DFT results

Calculations on trigonal Hf2NbC3 (hafnium niobium carbide) (space group P-3m1, #164) with LAK yield a near-Fermi-level density of states (DOS, window half-width ≈ 0.4 eV) of 0.226 states/eV per atom.
Calculations on Ga substituting for Al in TaAl (space group I41/amd) (1 in 18) with GGA-PBEsol yield a substitution energy of 0.0 eV.
Calculations on the (010) surface of Lu2Si2O7 (space group P21/c) (10.6 Å film) with HSE06 hybrid DFT yield an EA of 2.1 eV.
Calculations on a (001)-oriented surface of tetragonal Zr8Si (zirconium silicide) (space group I4/mmm, #139) (film 8.4 angstroms in thickness) with rMS-RPBEl yield a workfunction of 3.5 eV.
Calculations on the point defect Ni_Co in L21 TiCo2Al (sublattice concentration 1/16) with PET-OMat-S (machine-learned potential) yield a substitution energy of 0.1 eV.
Calculations on tetragonal Zr-Fe-Rh compound Zr5Fe4Rh (space group P4/mmm, #123) with SevenNet-l3i5 (machine-learned potential) yield a volume per atom of 16 Å³ per atom.
Calculations on MgZnTe2 (space group Pmn21) with r2SCAN meta-GGA yield a volume per atom of 31 Å³ per atom.
With r2SCAN+rVV10, we obtain for two-layer pseudowollastonite (CaSiO3) (space group C2/c, #15) a heat of formation of -3.3 eV atom⁻¹. In experiments on it, the formation enthalpy is -1630.7 kJ/mol (α, 298 K).
With r2SCAN meta-GGA, we obtain for the neutral point defect V_C in rhombohedral Ti4CrCN4 (space group R-3m, #166) (40-atom cell, chemical potentials of the pure elements) an energy of formation of 1.3 eV.
Calculations on a (101) film of YAuBi2 (about 8 Å thick ({112} on the underlying tetragonal axes), with Sn for the outermost Bi) with BEEF-vdW yield a workfunction of 4.5 eV.
Calculations on trigonal InGaGe2Te6 (space group P312, #149) with r2SCAN+D3(BJ) yield a volume per atom of 31 Å³ per atom.
With HSE06 hybrid DFT, we obtain for a (001)-oriented surface of tetragonal LiUN2 (lithium uranium nitride) (space group I41/amd, #141) (film 8.3 angstroms in thickness) a valence band maximum below the vacuum level of 3.2 eV.
With SevenNet-0 (machine-learned potential), we obtain for the neutral point defect V_O in cubic Ba2YHfO6 (barium yttrium hafnium oxide) (space group Fm-3m, #225) (40-atom cell, chemical potentials of the pure elements) an energy of formation of -0.3 eV.
Calculations on a (10-10)-oriented surface of hexagonal ReO3 (rhenium oxide) (space group P6/mmm, #191) (film 15.4 angstroms in thickness) with DFT-LDA yield a near-Fermi-level density of states (DOS, window half-width ≈ 0.2 eV) of 0.249 states/eV per atom.
Calculations on orthorhombic Sr2Pd3ZnAl2Ga2 (space group I212121, #24) with r2SCAN+SOC (remark: doubtful: it includes the strain energy of another functional's geometry) yield a formation energy referenced to the P-4m2 phases of Sr2Pd3ZnGa4 and Sr2Pd3ZnAl4 of 0.897 meV atom⁻¹.
With HSE06 hybrid DFT, we obtain for K2Se5 (space group C2/m) a calculated largest energy gap near the Fermi level of 1.452 eV and a calculated highest occupied to lowest unoccupied eigenvalue gap of 1.452 eV.
Calculations on the neutral point defect V_Ga (site 2 of 3) in tetragonal La-Pd-Ni-Ga compound La2PdNi3Ga4 (space group P-4m2, #115) (30-atom cell, chemical potentials of the pure elements) with r2SCAN meta-GGA yield an energy of formation of 2.2 eV.
With HSE06 hybrid DFT, we obtain for a (100)-oriented surface of orthorhombic ZrWSi (zirconium tungsten silicide) (space group Pnma, #62) (film 10.4 angstroms in thickness) a calculated bandgap energy of 0.0 eV.
With r2SCAN meta-GGA, we obtain for orthorhombic CdIn11Al12N24 (cadmium indium aluminum nitride) (space group Amm2, #38) a unit cell dimension a of 10.19 Å, a lattice constant b of 13.08 Å and a length of lattice vector c of 9.210 Å.
With r2SCAN meta-GGA, we obtain for the (100) surface of ScCoBN (space group P4/nmm) (8.2 Å film) a mean NN distance of 1.768 Å, a film thickness t from the outermost nuclear positions of 6.802 Å and a shortest nearest-neighbor distance of 1.408 Å.
Calculations on tetragonal Ni5Zn2As (nickel zinc arsenide) (space group I4/mmm, #139) with GGA-PBEsol yield an elastic stiffness constant C33 of 238.5 GPa, an elastic stiffness constant C44 of 92.13 GPa, a Poisson's ratio (Hill) of 0.341, a polycrystalline longitudinal sound velocity of 5.510 km s⁻¹, a polycrystalline transverse sound velocity of 2.710 km s⁻¹ and a Debye temperature Θ_D from the average sound velocity of 403.9 K.
With HSE06 hybrid DFT, we obtain for a (101)-oriented surface of tetragonal BaFe2Si2 (barium iron silicide) (space group I4/mmm, #139) (film 11.4 angstroms in thickness) a workfunction of 3.9 eV.
With HSE06 hybrid DFT, we obtain for In substituting for Sn (next to 3 Ge and 1 Sn) in Sn3Ge5Si4 (space group Cm) (1 in 9) (remark: doubtful) a substitution energy of 0.6 eV.
With r2SCAN+rVV10, we obtain for the point defect Fe_Sn in perovskite CaSnO3 (sublattice concentration 1/8) (remark: doubtful: it includes the strain energy of another functional's geometry) a substitution energy of 2.0 eV.
Calculations on ZrSHCl (space group R3m) with rev-vdW-DF2 yield a heat of formation of -1.5 eV atom⁻¹.
With HSE06 hybrid DFT, we obtain for the point defect Cl_S (4-fold site) in monoclinic Ba2Cu3VS6 (barium copper vanadium sulfide) (space group C2/c, #15) (sublattice concentration 1/12) a calculated largest energy gap near the Fermi level of 1.300 eV, a calculated highest occupied to lowest unoccupied eigenvalue gap of 1.300 eV, a total magnetic moment per cell of 1 μB and a largest local spin magnetic moment μ_spin of 1.037 μB.
Calculations on In substituting for Bi in Zr6Bi2As (space group P31m) (1 in 6) with DFT-LDA yield a near-Fermi-level density of states (DOS, window half-width ≈ 0.4 eV) of 0.771 states/eV per atom.
With r2SCAN meta-GGA, we obtain for the (11-20) surface of LiSrP (space group P-6m2) (4.2 Å film) a surface energy per unit area of 0.7 J m⁻².
With HSE06 hybrid DFT, we obtain for a (11-20)-oriented surface of rhombohedral BaNiGe2 (barium nickel germanide) (space group R-3m, #166) (film 14.2 angstroms in thickness) (remark: doubtful: it includes the strain energy of another functional's geometry) a surface energy per unit area of 0.7 J m⁻².
With r2SCAN meta-GGA, we obtain for tetragonal Fr2NbSeBr5(100) (space group I4mm, #107) (film 11.3 angstroms in thickness) a surface energy per unit area of 0.1 J m⁻².
With SevenNet-l3i5 (machine-learned potential), we obtain for HfTi4C2N3 (space group I4mm) an elastic stiffness constant C44 of 144.5 GPa, a Poisson's ratio (Hill) of 0.254, a polycrystalline longitudinal sound velocity of 8.294 km s⁻¹, a polycrystalline transverse sound velocity of 4.764 km s⁻¹ and a Debye temperature Θ_D from the average sound velocity of 723.2 K.
With rVV10, we obtain for the point defect Pd_Ni in monoclinic NiS6F2 (space group C2/m, #12) (sublattice concentration 1/4) (remark: not the ground state; doubtful) a substitution energy of 0.7 eV.